Calculated properties

[LDA on rescaled PBEsol geometries] Co (space group P63/mmc), step along [-12-10] (that of faces tilted towards (0001)) on the (10-11) surface, monolayer-high step on the unreconstructed (20-23) vicinal surface, 10.0 Å wide terraces with closely spaced top two planes, PBEsol minimum-energy edge termination with 7-fold coordinated Co as its least coordinated atom (remark: the same calculation in r2SCAN+rVV10 missed its lab check; depends on the convention for the terraces' area, here their perpendicular projection): step formation energy per period = 287 meV, step formation energy per length = 118.3 meV/Å
[LDA on rescaled PBEsol geometries] Ni (space group Fm-3m), step along [011] on the (100) surface, non-reconstructed (5 -1 1) vicinal slab, 1 ML step height, 6.1 Å terrace width (remark: the same calculation in r2SCAN+rVV10 missed its lab check): step formation energy per period = 219 meV, step formation energy per length = 90.4 meV/Å